{"compound": "rhodium containing trace hafnium at 780 °C", "method": "PBEsol barriers and modes in the five-frequency model", "log10 of the solute's D in cm²/s": -20.01}
{"compound": "monoclinic CaHPO4", "space_group": "C2, No. 5", "method": "PBEsol", "calculated least direct gap [eV]": 5.78}